| compound | space group | case | theory | remark | result |
|---|---|---|---|---|---|
| ordered Ta₀.₆Nb₀.₄Ru | P4/mmm | biaxially strained by -3% in the (110) plane, cell otherwise fixed | LDA | - | DOS near EF (about ±0.2 eV) 0.994 states/eV per atom |
| B₅N₄P | R3m | (0001) biaxial strain, ε = -1.5% | PBE | - | DOS near EF (about ±0.2 eV) 0.085 states/eV per atom; strain energy 3.158 meV per atom; ⟨σ∥⟩ (tension positive) -4.169 GPa |
| Ba₂O₆TaTi | P4/mmm | - | PBEsol | doubtful | DOS near EF (about ±0.2 eV) 0.211 states/eV per atom |
| Si₂VZr | Pmmm | - | PBE | - | DOS near EF (about ±0.2 eV) 0.753 states/eV per atom |
| Ag₂Cu₃InSn₂ | Pm | (100) biaxial strain, ε = +2% | TPSS | - | DOS near EF (about ±0.2 eV) 0.329 states/eV per atom |
| CaF2-type cobalt disilicide | - | - | PW91 | - | DOS near EF (about ±0.2 eV) 0.354 states/eV per atom; mean Fermi velocity ⟨vF⟩ 7.299 10⁵ m/s |
| Mn2CoNiSb2 | R3m | at 6 GPa | PBEsol | - | DOS near EF (about ±0.2 eV) 0.332 states/eV per atom; electron spin polarization in an energy window around EF 99.65 %; largest local spin magnetic moment μ_spin 3.326 Bohr magnetons |
| L12 NiPt3 | Pm-3m | - | r2SCAN | not the ground state | DOS near EF (about ±0.2 eV) 1.335 states/eV per atom; mean Fermi velocity ⟨vF⟩ 3.214 10⁵ m/s; electron spin polarization in an energy window around EF -46.19 %; largest local spin magnetic moment μ_spin 1.014 Bohr magnetons |
| Hf₂NbSc | Pmm2 | - | LDA | - | DOS near EF (about ±0.2 eV) 0.975 states/eV per atom; mean Fermi velocity ⟨vF⟩ 2.859 10⁵ m/s |
| Co₃PtS₂Si | R3̄m | - | PBEsol | - | DOS near EF (about ±0.2 eV) 0.807 states/eV per atom; electron spin polarization in an energy window around EF 1.14 %; largest local spin magnetic moment μ_spin 0.689 Bohr magnetons |
| C₂GeSi₂ | R3m | - | TPSS | - | DOS near EF (about ±0.2 eV) 0.243 states/eV per atom |
| GePd₂Pt₂Si₃ | Pm | - | PBE | - | DOS near EF (about ±0.2 eV) 0.263 states/eV per atom |